Computed values

Compound  Space group  Case  Theory  Remark  Result
rhodium germanide (RhGe)  Pnma, No. 62  structure optimized with r2SCAN, axes chosen so that c > a > b  r2SCAN + Boltzmann transport with a constant mean free path  not checked against measurements  transverse orbital magnetoresistance Δρ/ρ at Bλ = 100 T nm (averaged over three axes) 1.2 %; transverse orbital magnetoresistance Δρ/ρ at Bλ = 1000 T nm (averaged over three axes) 37 %; longitudinal orbital MR (three-axis average, field × mean free path = 100 T nm) 0.83 %; longitudinal orbital MR (three-axis average, field × mean free path = 1000 T nm) 29 %
hydroxylated (-111) face of monoclinic-phase HfO$_{2}$ bearing 2.3 terminal and 2.3 bridging OH groups per square nanometer  -  O atom (bonded to H and C, and to Hf of the surface; donating an H bond to O) of intact adsorbed acetylacetone (enol), adsorption density 0.76 nm⁻²  HSE06 ΔSCF on r2SCAN+rVV10 geometries  not checked against measurements; at best metastable, as a reacted form is lower; a bond of the surface opens  core-level O 1s binding-energy shift (relative to O bonded to H and C in gaseous Hacac) -1.26 eV
NH$_{2}$ on C$_{2}$H$_{5}$/Ru(10-15) at a precoverage of 5.9 C$_{2}$H$_{5}$/nm²  -  supercell area of 1.35 nm²  optB88-vdW//rev-vdW-DF2  the same calculation in rev-vdW-DF2 missed its lab check on clean surfaces; the layer has a lower arrangement that the search missed; the search may have missed a lower arrangement of the layer  formation energy with NH$_{3}$(g) and H$_{2}$(g) as reference states -0.63 eV; adsorption energy penalty vs. the clean surface (positive = weaker binding) 0.66 eV
otherwise adsorbate-free Ge(001)-2×1 at +1.5% in-plane strain  -  reaction Cl* + H* → HCl(g) (recombinative desorption) at the two atoms of one dimer (Ge-Cl and Ge-H), 2.64 nm² supercell  r2SCAN+rVV10  -  ZPE correction to E$_{a}$ -0.05 eV; zero-point energy correction to the reaction energy to the separated products -0.06 eV
isolated Ar⁰–Nb⁰ atom pair  -  lowest state found, referenced to the free atoms  scalar-relativistic Hartree-Fock  not checked against measurements  interaction energy at a separation of 0.6 Å 790.6 eV; interaction energy at a separation of 0.7 Å 493.4 eV; interaction energy at a separation of 0.8 Å 315.8 eV; interaction energy at a separation of 0.9 Å 203.5 eV; interaction energy at a separation of 1 Å 133.9 eV; interaction energy at a separation of 1.1 Å 90.13 eV
clean W(110)  -  HfCl4 adsorbed on a full inhibitor layer of isopropanol (bound by iPrOH → C3H7O* + ½ H2; 4.0 per nm²), less one molecule per cell,, surface cell area 1.48 nm²  rev-vdW-DF2//r2SCAN+rVV10  not checked against measurements  adsorption energy for molecular (undissociated) adsorption, negative if favourable -0.31 eV
perovskite cell of 8 SrTiO$_{3}$ units with 1 of its titanium atoms replaced by tin  -  stress-free, space group R3, pseudocubic axes a ≤ b ≤ c, single domain at 0 K and fixed strain  r2SCAN+rVV10 with PBEsol's Born charges and ε∞  this method missed its lab check; seems to include a switch that may be irreversible; the cell is polar, so this may be a frozen ferroelectric's response; omits the quantum motion that keeps real SrTiO3 non-polar  effective dielectric constant along the c axis over a ±1 MV/cm field range 205; P$_{ind}$ (1 MV/cm, c axis, stiffer polarity) 7.89 μC/cm²; charged energy density at 1 MV/cm along c, in the less polarisable sense 3.38 J/cm³; field-induced polarization at 1 MV/cm along c (softer field polarity) 28.15 μC/cm²; volumetric energy density stored on charging to 1 MV/cm along c with the softer bias polarity 5.65 J/cm³
an interstitial H2 molecule in amorphous In-Ga oxide (In:Ga = 1:1)  -  mean over sites beside voids  r2SCAN + transition-state theory  a learned potential made the glass; not checked against measurements  log10 rate of the lowest-barrier H$_{2}$ diffusion hop, in s⁻¹, charge state 0, T = 100 °C -0.9; log10 rate of the lowest-barrier H$_{2}$ diffusion hop, in s⁻¹, charge state 0, T = 250 °C 2.8; log10 rate of the lowest-barrier H$_{2}$ diffusion hop, in s⁻¹, charge state 0, T = 400 °C 4.9
ionizing collision of an electron with a free ZnBrI molecule producing ZnBr + I⁺ + 2e  -  -  B2GP-PLYP-D3(BJ)//ωB97X-D3(BJ)  not checked against measurements  reaction threshold energy from thermochemistry at 0 K 13.46 eV
InGaZnO$_{4}$ in a low-density amorphous state at 4.75 g/cm³  -  O atom (bonded to 1 In, 1 Ga and 1 Zn; 3.08 Å from the defect) at an O vacancy (charge 0; the missing O was bonded to 2 In and 1 Zn; nearest metals In at 2.1 Å, In at 2.2 Å, Zn at 2.5 Å, Zn at 2.8 Å and Zn at 3.6 Å)  LAK on r2SCAN geometries  such values missed their lab check; a learned potential made the glass  ¹⁷O quadrupole coupling constant (C_Q) 5.12 MHz
gaseous W(NtBu)2Br2  -  -  PBE0-D3(BJ)  -  molecular dipole 3.63 D; E$_{HOMO}$ -7.08 eV; computed energy difference between the LUMO and the HOMO 4.99 eV; ZPVE 670.9 kJ mol⁻¹; standard molar entropy at 298 K 586 J/(mol K); harmonic frequency of the mode with the highest IR intensity 1302 cm^-1
the gas-phase dissociative electron attachment e⁻ + HfO2 → HfO + O⁻  -  -  ωB97M-V//ωB97X-D3(BJ)  not checked against measurements  reaction threshold energy from thermochemistry at 0 K 3.81 eV
(110) surface of molybdenum carrying 3.6 F per nm² on the terrace  -  etch step *MoO + *F → MoOF(g) (the Mo is an adatom, and takes F from the terrace), 1.12 nm² supercell  RPBE//r2SCAN+rVV10  not checked against measurements  E$_{act}$ 0.21 eV; reverse activation barrier relative to the adsorbed products 0.59 eV
O at the CSL interface of Ru(0001) with two graphene layers  -  0.82 nm² per solute atom, 13:16 coincidence of surface unit cells, 13.9° in-plane rotation, strain in graphene of -1% and -1%  r2SCAN+rVV10  the same calculation in r2SCAN missed its lab check; an idealized interface, with no sites tried inside the graphene  Rice-Wang strengthening energy η per solute atom (η < 0 for embrittlement, solute on the graphene side after separation) 2.90 eV; change in the work of separation per area (solute on the graphene fracture surface) 0.57 J/m²
gas-phase reaction SiCl3(NHMe) → SiHCl3 + HN=CH2  -  -  transition-state theory on PBE0-D3(BJ)  not checked against measurements  lg(k∞/s⁻¹) at T = 200 °C -23.8; lg(k∞/s⁻¹) at T = 300 °C -17.4; lg(k∞/s⁻¹) at T = 400 °C -12.9
a regular Al-O bond near the interface of Al2O3 on GaN(0001)  -  1.6 Å into the amorphous Al2O3 from interface 1, the Ga face, (0001), of GaN against Al2O3, total charge 0, reaction: Al-O + H2O → Al-OH + H-O  r2SCAN+rVV10  one path at one site in one model; the bonds that change differ from those named; not checked against measurements  reaction energy (negative = exothermic) 0.52 eV